crystal	case	method	remark	result
Co/Si-terminated CoSi₂(110) with adsorbed CH₃CH(CH₃)NH₂	-	detailed balance with unit sticking on optB88-vdW//rev-vdW-DF2	the same calculation in rev-vdW-DF2 missed its lab check on binding energies	desorption rate constant at 200 °C, log10(k/s⁻¹) 3.7; desorption rate constant at 300 °C, log10(k/s⁻¹) 6.0; desorption rate constant at 400 °C, log10(k/s⁻¹) 7.6
AlH2(iPr-amd) adsorbed on Cu(111)	iPr-amd: N,N'-diisopropylacetamidinate	detailed balance with unit sticking on rev-vdW-DF2	this method missed its lab check on binding energies; some starts fell apart, so it may be short-lived	desorption rate constant at 200 °C, log10(k/s⁻¹) -0.6; desorption rate constant at 300 °C, log10(k/s⁻¹) 2.5